We ran HSE06 hybrid DFT on PtPdSr6Ba4 in C2/m and found that its energy of formation is -0.3 eV/atom.
We ran HSE06+D3 on NOClF4 in I4cm (P = 3 GPa) and found that its lowest optical phonon at the zone centre (negative if imaginary) is 63.28 cm⁻¹.
When Mo3TaSe7Te in P3m1 (P = 3 GPa) is calculated with r²SCAN+D3(BJ), the volume is 20 Å³/atom.
We ran HSE12 on PbSn2Ir3 in R32 and found that its volume is 20 Å³/atom.
When TlSbF4 in C2 (+1% equibiaxial strain in (001)) is calculated with WC, the computed smallest direct gap is 4.256 eV.
When SnPdF6 in R-3 (-0.75% equibiaxial strain in (0001)) is calculated with r2SCAN meta-GGA, the lowest optical phonon at the zone centre (negative if imaginary) is -57.79 cm⁻¹.
When CrB-type SrSi in Cmcm is calculated with MACE-MPA-0 (machine-learned potential) (remark: without LO-TO splitting), the top optical phonon is 292 cm-1.
When BaY3Pd in Pm-3m is calculated with GGA-PBEsol, the volume is 34 Å³/atom.